crystal & space group & method & electric field gradient V$_{zz}$ at Ca [×10²¹ V/m²] & quadrupole asymmetry parameter for calcium & magnitude of C$_Q$(Ca) [MHz] & highest Ca NQR frequency [MHz] & electric field gradient V$_{zz}$ at Rh [×10²¹ V/m²] & quadrupole asymmetry parameter for rhodium \\
\hline
orthorhombic Ca$_2$Rh$_2$Ge & Fdd2 & r²SCAN & -3.55 & 0.83 & 3.50 & 0.694 & -11.9 & 0.15 \\